Computed values

Q: What does PET-OMAD-S (machine-learned potential) give for ordered In0.5Ga0.25Al0.25Sb0.5As0.5 (Cm) (m/n superlattice, m = 2, n = 2)?
A: The transverse acoustic velocity v_T in polycrystalline form is 2.180 km/s and the elastic Debye temperature θ_D is 237.4 K.

Task: estimate the DFT (PBEsol) result for Ti6AlSn (P-6m2) (m/n superlattice, m = 1, n = 1).
Answer: transverse acoustic velocity v_T in polycrystalline form 2.616 km/s and elastic Debye temperature θ_D 342.7 K

Q: What does DFT (PBEsol) give for ordered Hf0.5Zr0.5CuGa (P-3m1) (m/n superlattice, m = 1, n = 1)?
A: The transverse acoustic velocity v_T in polycrystalline form is 2.893 km/s and the elastic Debye temperature θ_D is 380.6 K.